First-principles data

| Compound | Symmetry | Functional | Remark | Energy of mixing from Ba3HfTi2O9 and Sr3HfTi2O9 in the P-3m1 structure [meV/atom] |
|---|---|---|---|---|
| Ba2SrHfTi2O9 | P3m1 | SevenNet-l3i5 (machine-learned potential) | doubtful: the cell and its end members may not have kept one structure | 2.684 |